First-principles data

The reaction O-H* + Mo(NMe2)4 → O-Mo(NMe2)3* + HNMe2 (Mo(NMe2)4 = tetrakis(dimethylamido)molybdenum) on a-WO3 surface (4.1 OH nm⁻²) representing the native oxide of tungsten (supercell area of 1.46 nm²) was studied in r²SCAN+rVV10 (remark: one patch of a glass that a learned potential made), where its length of the new Mo-O bond in the product equals 1.87 Å.

The reaction O-H* + MoCl5 → O-MoCl4* + HCl on hydroxylated rutile SnO2(110), with 4.7 terminal OH and 4.7 bridging OH per nm² (1.29 nm² cell) was studied in r²SCAN+rVV10 (remark: other bonds change too; sensitive to the slab's thickness), where its length of the new Mo-O bond in the product equals 1.72 Å.

The reaction Mo(cht)(CO)3 → Mo(cht)(CO)2* + CO (Mo(cht)(CO)3 = tricarbonyl(cycloheptatriene)molybdenum) on hydroxylated m-ZrO2(-111) slab carrying 4.5 bridging OH per nm² (supercell area of 1.33 nm²) was studied in r²SCAN+rVV10, where its length of the new Mo-O bond in the product equals 2.19 Å.

Within r²SCAN+rVV10, the reaction O-H* + MoCl5 → O-MoCl4* + HCl on Si0.5Ge0.5(100), with OH on each dimer's Si and H on its Ge, on alternate sides of the row (1.22 nm² cell) (remark: one random arrangement of the alloy) is found to have a length of the new Mo-O bond in the product of 1.79 Å.

The reaction MoF6 → MoF5* + F* on (0001)-oriented hexagonal La2O3 with a hydroxyl-terminated surface carrying 10.0 OH sites per nm² (supercell area of 1.20 nm²) was studied in r²SCAN+rVV10 (remark: other bonds change too; the slab has a lower form; the surface has many forms, and lower ones may exist), where its length of the new Mo-O bond in the product equals 1.73 Å and its length of the new F-La bond in the product equals 2.69 Å.

The reaction MoCl5 → MoCl4* + Cl* (opening one of the surface's Si-O bonds) on α-cristobalite SiO2(101) with 4.9 Cl per nm² (1.63 nm² cell) was studied in r²SCAN+rVV10, where its length of the new Mo-O bond in the product equals 1.83 Å and its length of the new Cl-Si bond in the product equals 2.02 Å.

The reaction Mo(PhEt)2 → Mo(PhEt)* + PhEt (Mo(PhEt)2 = bis(ethylbenzene)molybdenum) on wz-CoO(0001) with 5.7 bridging OH nm⁻², as a model of the native oxide on cobalt (supercell area of 1.40 nm²) was studied in r²SCAN+rVV10, where its length of the new Mo-O bond in the product equals 2.10 Å.

The reaction O-H* + MoO2(acac)2 → O-MoO2(acac)* + Hacac (MoO2(acac)2 = bis(acetylacetonato)dioxomolybdenum) on TiN(111) + 1 ML O (next-layer N sites) + 1/3 ML H (on O) (supercell area of 1.62 nm²) was studied in r²SCAN+rVV10 (remark: other bonds change too), where its length of the new Mo-O bond in the product equals 2.12 Å.

Within r²SCAN+rVV10, the reaction Mo(CO)6 → Mo(CO)5* + CO on (3 OH + 1 H2O) per 4 top Ga atoms on GaN(0001) (supercell area of 1.05 nm²) (remark: the polar slab has an unscreened field; the slab has a lower form) is found to have a length of the new Mo-O bond in the product of 2.39 Å.

Within r²SCAN+rVV10, the reaction Mo(CO)6 → Mo(CO)5* + CO on hydroxylated m-HfO2(-111) (2.3 terminal OH/nm², 2.3 bridging OH/nm²) (supercell area of 1.31 nm²) is found to have a length of the new Mo-O bond in the product of 2.27 Å.

The reaction O-H* + Mo(NMe2)4 → O-Mo(NMe2)3* + HNMe2 (Mo(NMe2)4 = tetrakis(dimethylamido)molybdenum) on disordered RuO2/Ru(0001) with 3.8 OH nm⁻², a stand-in for ruthenium's native oxide (supercell area of 1.57 nm²) was studied in r²SCAN+rVV10 (remark: one patch of a glass that a learned potential made), where its length of the new Mo-O bond in the product equals 2.12 Å.